According to PBEsol+D3, Cs₂CdHgBr₆ [#164] (remark: doubtful: it includes the strain energy of another functional's geometry) has an energy of mixing ΔE_mix (reference states: CsCdBr₃ and CsHgBr₃, both in space group P63/mmc) of -0.396 meV atom⁻¹.